DFT results

melt-quenched amorphous InGaZnO4 (quench rate 3 K/ps), O atom (bonded to 1 In and 2 Ga; to 1 In, 2 Ga and 1 Zn without the defect; 3.01 Å from the defect) at an O vacancy (charge 0; the missing O was bonded to 1 In, 1 Ga and 2 Zn; nearest metals In at 1.5 Å, Ga at 1.8 Å, Zn at 2.2 Å, Zn at 2.7 Å and Ga at 3.5 Å)
functional: r²SCAN
remark: such values missed their lab check; a learned potential made the glass; includes a lasting rearrangement of the glass
NQCC C_Q for ¹⁷O: -3.21 MHz
asymmetry parameter of the nuclear quadrupole interaction: 0.68

α-quartz SiO2 (space group P3221), Al on Si's site next to interstitial Li, charge 0, C2 symmetry
functional: HSE06 at r2SCAN's lattice
average Al–O bond length over 4 bonds to the defect Al: 1.734 Å